Within r2SCAN, a free-standing (110) slab, 1.21 nm thick, of Rh [Fm-3m] (9 layers of atoms, upper face decorated with ordered oxygen adatoms at an areal density of 9.8 nm⁻²) (remark: magnetic here, unlike the bulk, perhaps spuriously; functionals differ widely on its moments; another spin state competes) is found to have a largest atomic magnetic moment of 0.77 μB, a lowest atomic magnetic moment (negative if opposed to the largest) of -0.08 μB and a net sum of the atomic magnetic moments (per 10-atom cell) of 1.32 μB.
Within vdW-DF2, adsorbed BCl3 on θ-phase TaN(0001) with every next-layer N site taken by NH (adsorbed as the whole molecule, 1.12 per square nanometre) (remark: an idealized termination; a bond of the surface opens) is found to have a shortest bond from adsorbate B to surface N of 1.51 Å.
An In atom (bonded to 6 O; 3.08 Å from the defect) at interstitial H (charge +1; as a hydroxyl; nearest metals Ga at 2.4 Å, In at 2.7 Å, Ga at 3.0 Å, Ga at 3.0 Å and In at 3.1 Å) in In-Ga-O in the amorphous phase (In:Ga at. ratio 1:1) was studied in r2SCAN (remark: such values missed their lab check, which had only other elements; a learned potential made the glass), where its quadrupole coupling C_Q of ¹¹⁵In equals 175 MHz and its field-gradient asymmetry η equals 0.89.
Within HSE06, the Sb_Si-N_i associate in Si (charge +1, spin 1/2, about Cs symmetry, nucleus: Si with 1 N at 1.77 Å and 3 Si at 2.33 to 2.44 Å, 3.04 Å from the atom with the most spin) (remark: sensitive to the k-mesh) is found to have a net spin on the atom (in its Voronoi cell) of 0.016 electrons, a net s spin on the atom (in its PAW sphere) of 0.006 electrons, a net p spin on the atom (in its PAW sphere) of 0.005 electrons and a net d spin on the atom (in its PAW sphere) of 0.001 electrons.
The H_i-N_i associate in 4H-SiC (spin-polarized, total moment 1 μB at charge state +1 and 0 μB at charge state 0) was studied in DD-r²SCAN + one-dimensional multiphonon theory with HSE06 coupling (remark: such values missed their lab check badly, and real capture can be far faster), where its direct multiphonon capture cross-section at 300 K (hole capture at charge 0) equals 1.8e-15 cm².
Within HSE06, Cr on Zr's site in free-standing monolayer 1T-ZrS2 (remark: such values missed their lab check) is found to have a transition level above valence band (+1/-1) of 0.46 eV, a transition level below conduction band (+1/-1) of 1.60 eV and a transition level relative to the vacuum level (+1/-1) of -6.65 eV.
Within transition-state theory on RPBE//r²SCAN+rVV10, the reaction Hf-O-H* + ZnEt2 → Hf-O-ZnEt* + C2H6 (next cycle's ligand exchange; following O-H* + HfCl4 → O-HfCl3* + HCl and then O-HfCl3* + H2O → O-HfCl2(OH)* + HCl and then O-HfCl2(OH)* + H2O → O-HfCl(OH)2* + HCl and then O-HfCl(OH)2* + H2O → O-Hf(OH)3* + HCl; the grafted Hf is bonded to one O and one OH of the surface) on hydroxylated α-cristobalite SiO2(101) with 4.9 single silanols per nm² (1.63 nm² simulation cell) (remark: r2SCAN+rVV10 missed its lab check on barriers) is found to have a log10 of the rate of crossing the barrier in s⁻¹ (from the gas at 1 Torr, per free site, 100 °C) of -12.7, a log10 of the rate of crossing the barrier in s⁻¹ (from the gas at 1 Torr, per free site, 200 °C) of -9.9, a log10 of the rate of crossing the barrier in s⁻¹ (from the gas at 1 Torr, per free site, 300 °C) of -8.1 and a log10 of the rate of crossing the barrier in s⁻¹ (from the gas at 1 Torr, per free site, 400 °C) of -6.7.
Within r²SCAN+rVV10//rev-vdW-DF2, the reaction C2H4* + O* → CH2CH* + OH* on Ir(111) (remark: not checked against measurements) is found to have a reaction energy (each species adsorbed separately) of 0.05 eV.
B2 Co1 Mo2 [Immm] was studied in PBEsol (remark: not checked against measurements), where its electron-phonon coupling constant λ equals 0.312, its transport electron-phonon coupling constant λ_tr (along a) equals 0.337, its transport electron-phonon coupling constant λ_tr (along b) equals 0.356, its transport electron-phonon coupling constant λ_tr (along c) equals 0.345 and its logarithmic average phonon energy ω_log equals 32.0 meV.
Within optB88-vdW on rev-vdW-DF2 geometries, an ordered monolayer of the phosphonic acid C12H27O3P (R-PO(OH)2 → RPO3H* + ½ H2, R = dodecyl) on clean Mo(110) (remark: not checked against measurements; a small difference, which magnifies errors) is found to have a reaction energy per added molecule (on going from 3.58 to 4.09 per nm², negative if favourable) of -4.3 eV and a reaction energy per added molecule (on going from 4.09 to 4.77 per nm², negative if favourable) of -5.3 eV.
Within HSE06, wurtzite AlN with Mg on 25% of the cation sites and Mo on 8.33% of the cation sites (stress-free, one quasi-random Al32Mg12Mo4N48 cell) is found to have a longitudinal sound speed along c at open circuit of 9.02 km/s.
the aqueous cleavage of the Sn-O bond of Sn(OH)3-OGa(OH)2(H2O) (a cluster model of an oxide of In, Ga, Zn or Sn, such as IGZO or ITO) by OH⁻ (3 extra explicit H2O, [etchant] = 1 M, hydrolysis pathway) was studied in LC-ωPBE-D3(BJ)/SMD//B3LYP-D4 (remark: this method missed its lab check; the metal has fewer neighbors than in many solids, so may react far more easily than its film; the metal may hold too few waters; ωB97M-V's barriers on metals are below measured ones; forms with a further bridge, which can be much lower, were left out), where its Gibbs energy barrier at 25 °C (largest rise from the reactants or any minimum reached first) equals 46.1 kJ/mol and its log10 of the Eyring rate per bond in s⁻¹ (25 °C, 1 mol/L of etchant) equals 4.7.
Within r²SCAN-D4/SMD//B3LYP-D4 with no outer waters, aqueous complex formation ([Ni(H2O)6]^2+ + C2H4NO2^- = [Ni(C2H4NO2)(H2O)4]^+ + 2 H2O) (ligand, in any protonation state: glycinate) (remark: the same calculation in ωB97M-V/SMD missed its lab check; the method's mean absolute error on like measurements is 8.8 log units) is found to have a log10 of the binding constant at 25 °C of 15.8.
(CH3)3CN_ads → CH3C(CH2)(CH3)N_ads + H_ads on silicon-terminated Mo5Si3(110) was studied in rev-vdW-DF2 (remark: not checked against measurements), where its reaction energy (each species adsorbed separately) equals 0.05 eV.
The etch step (*Ge)3GeH + H2(g) → (*Ge)2GeH2 + *GeH (H2 breaking the Ge-Ge back bond) on H-covered Ge(111) with one adatom bound to each topmost Ge (lateral cell size: 1.25 nm²) was studied in r²SCAN+rVV10, where its length of the new Ge-H bond in the product (shorter of two) equals 1.53 Å and its length of the new Ge-H bond in the product (longer of two) equals 1.54 Å.
Within LAK, Re1 Ti1 [Pm-3m] (after r2SCAN structural relaxation) is found to have a product ρλ of resistivity and mean free path (constant mean free path) of 6.19 ×10⁻¹⁶ Ω m².